Calculated properties

compound; symmetry; theory; remark; ΔE_mix vs. P4mm Mg3Sn5O8 and P4mm Zn3Sn5O8 [meV per atom]
MgZn2Sn5O8; Pmm2; r2SCAN meta-GGA; doubtful: it includes the strain energy of another functional's geometry; -0.619